Computed values

SiO2(101) (α-cristobalite, single SiOH: 4.9 nm⁻²), C atom (in a molecule with no bond to the surface; bonded to 3 H and C; one of 2 alike) of intact adsorbed SiHMe(OEt)2, surface concentration Γ = 0.61 nm⁻² by r²SCAN ΔSCF on r²SCAN+rVV10 geometries (remark: not checked against measurements) => core-level C 1s binding-energy shift (relative to C bonded to 3 H and C in gaseous SiHMe(OEt)2) -0.08 eV, initial-state part of the C 1s shift (relative to C bonded to 3 H and C in gaseous SiHMe(OEt)2) 0.64 eV, final-state (screening) part of the C 1s shift (relative to C bonded to 3 H and C in gaseous SiHMe(OEt)2) -0.72 eV
Si(100)-(2×1), with one H on each dimer atom, C atom (in C5H12CuNO; bonded to H, O and 2 C) of the adsorbed product of the step Si-H* + Cu(dmap)2 → Si-Cu(dmap)* + Hdmap (dmap = 1-dimethylamino-2-propoxo), coverage 0.85 per nm² by r²SCAN ΔSCF on r²SCAN+rVV10 geometries (remark: not checked against measurements; the product may have lower forms) => ΔBE(C 1s) vs. gas-phase CH4 (reference C bonded to 4 H) -0.45 eV, initial-state contribution to the C 1s core-level shift relative to C bonded to 4 H in gas-phase CH4 2.05 eV, C 1s BE shift due to final-state effects, referenced to C with 4 bonded H neighbors in CH4 vapor -2.50 eV